Simulation summary

PBEsol gives antipolar orthorhombic (Pbca) HfO2 with La on 12.5% of the cation sites and Nb on 12.5% of the cation sites (stress-free, one quasi-random Hf24La4Nb4O64 cell) (remark: not checked against measurements) a smallest pseudocubic lattice constant of 5.060 Å, a length of the middle pseudocubic axis of 5.114 Å and a longest pseudocubic lattice parameter of 5.260 Å.